Calculated properties

Compound	System	Method	Remark	Result
reaction Mo((CH3)3CNH2)((CH3)3CN)(NH2)* → Mo((CH3)3CN)(NH2)* + (CH3)3CNH2* on Mo/N-terminated β-Mo2N(001)	-	harmonic transition-state theory on optB88-vdW//rev-vdW-DF2	the same calculation in rev-vdW-DF2 missed its lab check on barriers; the program warned about an electronic state; the saddle is mainly another motion than the bond's breaking	log10(k_rev/s⁻¹) at 300 °C, per site at unit coverages 4.8
the reaction Al(N(CH3)2)3* + CuI* → Al(N(CH3)2)3I* + Cu* on Al-terminated θ-CuAl2(001)	-	harmonic transition-state theory on rev-vdW-DF2	this method missed its lab check on barriers; the surface itself rearranges; the saddle is only one stage's, and another may be higher; DFT didn't follow the whole path	log10(k_rev/s⁻¹) at 300 °C, per site at unit coverages 3.4
reaction Sc(acac)3* → Sc(acac)2* + acac* on Al/Sc-terminated Al3Sc(111)	acac: acetylacetonate	harmonic transition-state theory on RPBE//rev-vdW-DF2	DFT didn't follow the whole path	log10(k_rev/s⁻¹) at 300 °C, per site at unit coverages 11.6; common logarithm of the reaction probability per molecule striking the surface from the gas at 300 °C -17.7
BBB* → B2* + B* on Al/Ni-terminated NiAl(110)	-	harmonic transition-state theory on optB88-vdW//rev-vdW-DF2	the same calculation in rev-vdW-DF2 missed its lab check on barriers; the surface itself rearranges; the saddle has no imaginary mode on a rigid slab	log10(k_rev/s⁻¹) at 300 °C, per site at unit coverages 3.8